Simulation summary

With r2SCAN+rVV10, we obtain for a (100) slab of ordered Sc₄.₅In₁.₅N in #123 a specific surface energy of 1.6 J m-2. With r2SCAN+rVV10, we obtain for a (111) slab of CdOY₃ in #221 a specific surface energy of 1.4 J m-2. With r2SCAN+rVV10, we obtain for copper(I) orthovanadate (Cu₃VO₄) in #121 a ΔE_f of -1.4 eV atom⁻¹. With DFT-r2SCAN, we obtain for a (112̄0) slab of Ag₈Ga₇InO₁₆ in #166 a specific surface energy of 1.0 J m-2. With HSE06 with spin-orbit coupling where it matters, averaged at 300 K, over all directions, we obtain for IrSb2 in P21/c an average effective mass of holes with the HSE06 hybrid functional of 0.32 mₑ. With DFT-r2SCAN, we obtain for a (113) slab of Pd₉SbTi₂ in #123 a specific surface energy of 1.5 J m-2. With DFT-r2SCAN, we obtain for interstitial H in MgPd2 in Pnma a total magnetic moment of the cell with one extra H atom relative to the pristine cell of 0.00 μB. With r2SCANh, we obtain for GeMg₂₃S₃₂Zn₈ in #111 a ΔE_f of -1.4 eV atom⁻¹. Calculations on Zr2FeNiSb2 in R3m with DFT-r2SCAN yield a theoretical density of 7.93 g cm⁻³, an E_hull (compound itself excluded from the hull) of -33 meV atom⁻¹ and an E_coh of 4.98 eV atom⁻¹. With DFT-r2SCAN, we obtain for GeN₃Y₄ in #194 a ΔE_f of -1.6 eV atom⁻¹. Calculations on sodium cerate (Na₂CeO₃) in #15 with DFT-r2SCAN yield a theoretical density of 4.55 g cm⁻³, an E_hull (compound itself excluded from the hull) of -75 meV atom⁻¹ and an E_coh of 5.11 eV atom⁻¹. Calculations on LT-GePtTi with r2SCAN+rVV10 yield a computed E_g (direct) of 2.00 eV. With HSE06 with spin-orbit coupling where it matters, at 300 K, we obtain for BaSiO3 in P212121 a HSE06 electron DOS mass of 0.44 mₑ. With RPBE, we obtain for a (110) slab of Co₄Fe₃ in #139 (remark: on (110), next to Co and Fe) a RPBE activation energy for CO dissociation from the gas phase of 0.40 eV, a ΔE‡(CO* dissociation, RPBE) of 1.67 eV, a transition-state energy E_TS for dissociative adsorption of CO with the RPBE functional of 0.40 eV and an E_ads(dissociated CO, adjacent fragments, RPBE) of -1.37 eV. Calculations on CdCuGaS₃ in #122 with DFT-r2SCAN yield an average volume per atom of 21 Å^3/atom. Calculations on Hg7Cd8TcTe8S8 in P1 with r2SCAN+rVV10 yield a site magnetic moment (max.) of 2.91 μB, a volume magnetization μ_0M of 0.00 T, an abs((N_↑ − N_↓)/(N_↑ + N_↓)) at E_F of 0.00 % and an E(lowest non-FM order) − E(FM) of -10 meV per magnetic atom.